Simulation summary

Formula; Symmetry; System; Functional; Remark; Result
HfTiN2; R-3m, #166; -; GGA-PBEsol; -; bulk modulus B_0 281 GPa
α-BiTaO4; -; -; an optimally tuned hybrid (PBE-based, with a spin-orbit correction); -; min. direct gap minus E_g (optimally tuned hybrid DFT) 0.00 eV
Zn6VO4(PO4)3; P1, #1; -; r²SCAN; -; "theoretical density 3.91 g/cc; energy relative to competing phases 5 meV atom⁻¹; E_coh 4.77 eV atom⁻¹"
cubic spinel ZnGa2O4; -; ISPIN = 1; r²SCAN+rVV10; -; volume per atom 10.2 Å³/atom
LaZn2Al2 (112) surface; I4/mmm, #139; -; r²SCAN; on (112), C next to Al, O to Al and La; E_a(CO2* dissociation, r2SCAN) 0.45 eV
Ba7ScW8O32; P1, #1; -; GGA-PBEsol; -; formation energy from the elements -2.65 eV atom⁻¹
Mg2Mn3O8; P6_3mc, #186; -; r²SCAN+U; -; calculated bandgap energy 1.81 eV
Ag3AsSe4; Pmn2_1, #31; -; HSE06; -; calculated E_g (direct) 0.96 eV